First-principles data

r2SCAN+rVV10 run on amorphous InGaZnO4 with 6.9 OH/nm², band of the symmetric C-H stretch of CH3 bonded to Al (2 modes per cell) at the reacting site after the step O-H* + AlMe3 → O-AlMe2* + CH4, simulation cell of 1.2 nm² (remark: such values missed their lab check in r2SCAN+rVV10; one small patch, and a learned potential made the glass; the product may have lower forms) finished: lowest harmonic frequency in the band = 2975 1/cm, ω_harm (highest mode of the band) = 2985 1/cm, harmonic IR band position for out-of-plane polarization = 2985 1/cm, band position (harmonic, electric vector parallel to the surface) = 2978 1/cm
r2SCAN+rVV10 run on bare Ru(0001) surface, band of the Ru-F stretch of F bonded to Mo and Ru (mixed with the antisymmetric Mo-F stretch of F bonded to Mo and Ru; 3 modes per cell) at the reacting site after the step MoF6 → MoF5* + F*, simulation cell of 1.0 nm² (remark: such values missed their lab check in r2SCAN+rVV10; the product may have lower forms) finished: lowest harmonic frequency in the band = 336 1/cm, ω_harm (highest mode of the band) = 367 1/cm
r2SCAN+rVV10 run on α-cristobalite SiO2(101) surface with 4.9 single silanol groups per nm², band of the Si-O stretch of OH bonded to Si (mixed with the bend of OH bonded to Si; motion of the slab's own bonds; the lower in wavenumber of 2 such; 2 modes per cell) at the reacting site after the step O-HfBr3* + H2O → O-HfBr2(OH)* + HBr (earlier: HfBr4 binds at O-H and loses Br as HBr), simulation cell of 1.6 nm² (remark: such values missed their lab check in r2SCAN+rVV10; the product may have lower forms) finished: lowest harmonic frequency in the band = 890 1/cm, ω_harm (highest mode of the band) = 912 1/cm, harmonic IR band position for out-of-plane polarization = 906 1/cm, band position (harmonic, electric vector parallel to the surface) = 895 1/cm
r2SCAN+rVV10 run on bare W(110) surface, band of the bend of CH bonded to two C and W (mixed with the C-C stretch of CH bonded to two C and W; the highest in wavenumber of 7 such; 3 modes per cell) at the reacting site after the step aniline → NHPh* + H* (aniline dissociates at a bond to H), simulation cell of 1.1 nm² (remark: such values missed their lab check in r2SCAN+rVV10; the product may have lower forms) finished: lowest harmonic frequency in the band = 1322 1/cm, ω_harm (highest mode of the band) = 1367 1/cm
r2SCAN+rVV10 run on bare Ir(111) surface, band of the scissor of NH2 bonded to two Ir (2 modes per cell) at the reacting site after the step N2H4 → NH2* + NH2* (N2H4 dissociates at its N-N bond), simulation cell of 1.0 nm² (remark: such values missed their lab check in r2SCAN+rVV10; the product may have lower forms) finished: lowest harmonic frequency in the band = 1525 1/cm, ω_harm (highest mode of the band) = 1531 1/cm
r2SCAN+rVV10 run on bare monoclinic HfO2(-111), band of the umbrella of CH3 bonded to N (mixed with the antisymmetric deformation of CH3 bonded to Si; 4 modes per cell) at the reacting site after the step SiMe2(NMe2)2 → SiMe2(NMe2)* + NMe2*, 1.3 nm² cell (remark: such values missed their lab check in r2SCAN+rVV10; the product may have lower forms) finished: lowest harmonic frequency in the band = 1407 1/cm, ω_harm (highest mode of the band) = 1453 1/cm
r2SCAN+rVV10 run on Si(100)-(2×1), with one H on each dimer atom, band of the umbrella of CH3 bonded to C (6 modes per cell) at the reacting site after the step Si-H* + Mo(NtBu)2(NMe2)2 → Si-Mo(NtBu)2(NMe2)* + HNMe2, 1.2 nm² cell (remark: the product may have lower forms) finished: lowest harmonic frequency in the band = 1364 1/cm, ω_harm (highest mode of the band) = 1402 1/cm
r2SCAN+rVV10 run on bare Ta(110) surface, band of the C-H stretch of CH bonded to two C and two Ta (4 modes per cell) at the reacting site after the step RuCp2 → Ru(C5H5)* + C5H5*, simulation cell of 1.2 nm² (remark: such values missed their lab check in r2SCAN+rVV10; the product may have lower forms) finished: lowest harmonic frequency in the band = 3046 1/cm, ω_harm (highest mode of the band) = 3072 1/cm
r2SCAN+rVV10 run on bare (110) surface of GaAs, band of the umbrella of CH3 bonded to N (mixed with the antisymmetric deformation of CH3 bonded to Si; 2 modes per cell) at the reacting site after the step SiMe3(NMe2) → SiMe3* + NMe2*, simulation cell of 1.4 nm² (remark: the product may have lower forms) finished: lowest harmonic frequency in the band = 1419 1/cm, ω_harm (highest mode of the band) = 1443 1/cm